DFT results

| crystal | system | theory | remark | energy change from the stoichiometric interface, relative to N2 and O2 at 0 K, uncorrected [eV per N replaced] |
|---|---|---|---|---|
| short-circuited Pt(111)/wurtzite AlN(0001)/Pt(111) capacitor | 8 cation planes thick, fcc Pt strained to fit the film, abrupt single-domain model, with 1/3 N removed and 1/3 O added for each outermost cation at its top interface, polarized away from the top interface | RPBE on r2SCAN+rVV10 geometries | not checked against measurements; an electrode reconstructed; an electrode reconstructed in the reference capacitor; includes any change in the interface's reconstruction | -3.67 |